Calculated properties

interstitial O atom in the vicinity of the a-HfO2/a-Al2O3 interface (a-Al2O3 side, 5.5 Å from interface 1, nearest neighbors 1 Al and 1 O (q = +1), 3 Al (q = -2)) was studied in TASK (remark: one site in one model; a metastable level in HSE06; not converged with the cell's size; the same calculation in HSE06 missed its lab check), where its -1/-2 trap level above the valence band edge of amorphous HfO2 equals 1.07 eV.
N-decorated O vacancy near the interface of amorphous HfO2 on amorphous SiO2 (interface model 2) (1.0 Å into the a-HfO2 from interface 1) was studied in HSE06 (remark: one site in one model; a metastable level; includes a wider rearrangement of the stack; this method missed its lab check), where its +3/+2 trap level above the valence band edge of amorphous HfO2 equals 1.88 eV.